Simulation summary

MgZr12Al3 (space group #123); DFT-r2SCAN; interband ε2 averaged over 800–2500 nm 52
Pd5Zn2In (space group #55); DFT-r2SCAN; interband ε2 averaged over 800–2500 nm 39
Ag4Sn3Te8 (space group #166); r2SCAN+rVV10; interband ε2 averaged over 800–2500 nm 12
Sc4GaO (space group Cmcm); DFT-r2SCAN; interband ε2 averaged over 800–2500 nm 24